Computed values

Calculations on KHSO₃ (space group P-1) with TM yield a conduction-band effective mass of 1.43 m_0.
Calculations on Sr₄SnGeO₈ (space group Cmmm) with DFT (PBEsol) (remark: doubtful) yield a mh* (harmonic average over directions) of 1.393 m_0.
Calculations on PbGe₃O₈ (space group C2/m) with DFT-LDA yield a conduction-band effective mass of 0.18 m_0.
With evGW0@PBEsol, we obtain for Mg3CdS4 (space group P-43m) an E_onset (α = 10 μm⁻¹) of 5.139 eV, a reflectance R at λ = 589 nm of 11.80 %, a n at 589 nm of 2.046, an optical constant k at λ = 589 nm of 0.000, a n at 193 nm of 2.699 and an optical constant k at λ = 193 nm of 0.695.
With DFT (PBEsol), we obtain for GaIn₄AsSb₄ (space group R3m) a density of states within about 0.2 eV of the Fermi energy of 0.080 states/eV per atom.
Calculations on CdHgZn₂Te₄ (space group Pm) (-2.4% biaxial strain in the (001) plane) with Stillinger-Weber (force field) yield a volume per atom of 30.1 A^3/atom.
Calculations on Cu₄BeZnGe₂Se₆Te₂ (space group Pm) (+1.6% biaxial strain in the (001) plane) with r2SCAN meta-GGA yield a volume per atom of 22.8 A^3/atom.
With DFT (PBEsol), we obtain for IrMn₃Ag₂ (space group Pm) a density of states within about 0.2 eV of the Fermi energy of 0.718 states/eV per atom, a spin polarization near the Fermi level of -8.54 % and a maximum local spin moment of 3.651 Bohr magnetons.
Calculations on MgZrF₆ (space group P4/mmm) (+2.4% biaxial strain in the (001) plane) with r2SCAN meta-GGA yield a volume per atom of 17.4 A^3/atom.
Calculations on Al₂BN₂As (space group P3m1) with HSE06 hybrid DFT yield a calculated Eg of 0.00 eV.
With HSEsol, we obtain for Fe9Al2Ga (space group C2/m) (C2/m order) (remark: doubtful: the cells may be in different spin or electronic states, so their differences needn't come from the stated change) a net magnetic moment μ of 2.00 μB/atom.
With r2SCAN meta-GGA, we obtain for ZrNbGa (space group I4/mmm) (+3% uniaxial strain along [110]) a density of states within about 0.2 eV of the Fermi energy of 0.840 states/eV per atom, an elastic strain energy of 12.22 meV per atom and a σ_uniaxial (tensile > 0) of 7.034 GPa.
Calculations on HfTiTl₄Al₆ (space group Fmm2) with DFT (PBEsol) yield a volume per atom of 20.2 A^3/atom.
With PET-MAD-S 1.6 (machine-learned potential), we obtain for Ga₅BN₅P (space group Cm) a ΔEf of -0.39 eV atom⁻¹.
With DFT (PBEsol), we obtain for La₆IrO₁₂ (space group R-3) (+2% biaxial strain in the (0001) plane) an E_onset (α = 10 μm⁻¹) of 1.440 eV, a reflectance R at λ = 589 nm of 19.38 %, a n at 589 nm of 1.966, an optical constant k at λ = 589 nm of 0.979, a n at 193 nm of 2.492 and an optical constant k at λ = 193 nm of 0.997.
Calculations on cyclohexasulfur (S) (at 1.5 GPa) with DFT-LDA yield a calculated Eg of 1.54 eV. In experiments on S (Fddd) at ambient pressure, the band gap is 2.6 eV (300 K).